DFT results

With DFT (PBE), we obtain for L12 Pt3Sn in Pm-3m (-1.5% biaxial strain in the (110) plane) a calculated VBM–CBM gap of 0.00 eV.
With rVV10, we obtain for InBNSb in Cm a mean first-shell distance ⟨R⟩ for the B site of 1.635 Å.
Calculations on Cs<sub>2</sub>SiCl<sub>2</sub>F<sub>4</sub> in I4/mmm (-1% biaxial strain in the (110) plane) with HSE06@PBE yield a calculated minimum direct band gap of 7.000 eV.
Calculations on Ni<sub>4</sub>Pt<sub>2</sub>Fe in R-3m (-1.6% biaxial strain in the (0001) plane) with PET-OMat-S (machine-learned potential) yield an E(ε) − E(0) of 10.48 meV per atom and a direction-averaged in-plane stress σ<sub>ip</sub> (positive for tension) of -8.660 GPa.
With DFT (PBE), we obtain for HgCdSbCl in P3m1 a density of 5.441 g/cc, an average nearest-neighbor distance of 2.739 Å, an a-axis lattice constant of 4.817 Å, a cell length c of 7.141 Å and an average nearest-neighbor distance at the 4-coordinate Sb site of 2.786 Å.
With DFT (PBEsol), we obtain for NbMg<sub>14</sub>Ca in P-6m2 (-0.8% biaxial strain in the (0001) plane) a cell volume per atom of 22.4 Å³ per atom.
With DFT (PBEsol), we obtain for CrRuN<sub>2</sub> in P3m1 a density of states within about 0.2 eV of the Fermi energy of 0.445 states/eV per atom, a spin polarization near the Fermi level of -11.47 % and a largest local spin magnetic moment μ<sub>spin</sub> of 1.542 μB.
Calculations on paraelectric lithium niobate (+1.5% biaxial strain in the (11-20) plane) with DFT (PBE) yield an E(ε) − E(0) of 4.523 meV per atom and a direction-averaged in-plane stress σ<sub>ip</sub> (positive for tension) of 4.500 GPa.